Calculated properties

When the (110) surface plane of KAgC2 [#123] (12.0-Å-thick slab) is calculated with HSE06 hybrid DFT, the EA is 2.38 eV.
We ran MS1 on the (110) surface plane of Cs2AgRhF6 [#225] (12.4-Å-thick slab) and found that its EA is 3.67 eV.
We ran HSEsol on the (100) surface plane of ordered GaAs0.4Sb0.6 [#119] (6.3-Å-thick slab) and found that its EA is 4.53 eV.
We ran r²SCAN+SOC on the (100) surface plane of AgNbSe3 [#63] (3.5-Å-thick slab) and found that its EA is 5.04 eV.
We ran DFT-LDA on a 2D sheet of MgAl2Se4 and found that its EA is 4.02 eV.
We ran DFT (PBEsol) on the (100) surface plane of La2SnO5 [#55] (9.8-Å-thick slab) and found that its EA is 3.67 eV.
When a 2D sheet of NbPo2H [#160] (3-layer slab) is calculated with HISS, the EA is 3.36 eV.
We ran DFT-LDA on a 2D sheet of ordered Sb2SSe0.5Te1.5 [#8] (layer number N = 1) (remark: doubtful) and found that its EA is 5.29 eV.
When the (100) surface plane of Ca4GeS5 [#79] (13.3-Å-thick slab) is calculated with HSE06 hybrid DFT, the EA is 1.72 eV.
When the (110) surface plane of strontium diphosphate [#12] (11.4-Å-thick slab) is calculated with HSE12s, the EA is 0.91 eV.
We ran DFT-LDA on the (100) surface plane of Ca2MgSe3 [#71] (6.1-Å-thick slab) and found that its EA is 4.09 eV.
When a sheet of PtSSe [P-3m1] (1 layer) is calculated with r2SCAN meta-GGA (remark: doubtful), the EA is 4.86 eV.
When the (11-20) surface plane of Sr2YSbO6 [#148] (11.7-Å-thick slab) is calculated with rVV10, the EA is 3.38 eV.
When a slab model of the (11-20) surface of SrGeF (thickness: approx. 8 Å, indexing: ordered cell, substitution: Sn for outermost Ge) is calculated with HSEsol, the EA is 3.22 eV.
When a neutral vacant sodium site in a sheet of sodium hexachloropalladate (36 atoms/cell) is calculated with HSEsol (remark: doubtful), the EA is 8.33 eV.
We ran HISS+SOC on the (010) surface plane of titanium monotelluride [#62] (11.0-Å-thick slab) (remark: doubtful) and found that its EA is 3.99 eV.
When the (010) surface plane of Pb3SSe2 [#11] (6.4-Å-thick slab) is calculated with WC, the EA is 3.86 eV.
We ran SG4 on the (001) surface plane of Cs2MoO2S2 [#15] (4.4-Å-thick slab) and found that its EA is 2.38 eV.
We ran MGGAC on the (10-11) surface plane of BaZn2Sb2 [#164] (10.5-Å-thick slab) and found that its EA is 3.16 eV.
We ran HLE17 on the (11-20) surface plane of KNCO [#160] (8.3-Å-thick slab) and found that its EA is 1.57 eV.
We ran rVV10 on a 2D sheet of PbZnTe2 [#156] (2-layer slab) and found that its EA is 4.70 eV.
We ran rVV10 on a sheet of GeO [Pmn21] (4 layers) and found that its EA is 3.43 eV.
When a 2D sheet of HfSnPtSe6 is calculated with r2SCAN meta-GGA, the EA is 4.87 eV.
When a 2D sheet of MgSnGe2O6 [#146] (2-layer slab) is calculated with HSE06 hybrid DFT (remark: doubtful), the EA is 2.24 eV.